[r²SCAN+D3(BJ)] Mg3Al3Sb3SO2 (space group Cm) (remark: doubtful: the cell's symmetry or starting geometry may have kept it from a lower structure): density of states N(E) averaged over approximately EF ± 0.4 eV = 0.075 states/eV per atom
[r²SCAN] SrPd4O8 (space group R-3m, no. 166): density of states N(E) averaged over approximately EF ± 0.4 eV = 0.777 states/eV per atom
[r²SCAN+SOC] V10InGa (space group C2/m), +2% biaxial strain in the (100) plane: density of states N(E) averaged over approximately EF ± 0.4 eV = 0.988 states/eV per atom
[PBEsol+U] Ti3TaO7 (space group C2221): density of states N(E) averaged over approximately EF ± 0.4 eV = 0.251 states/eV per atom, spin polarization near EF = 48.37 %, largest local magnetic moment (spin contribution) = 0.792 μB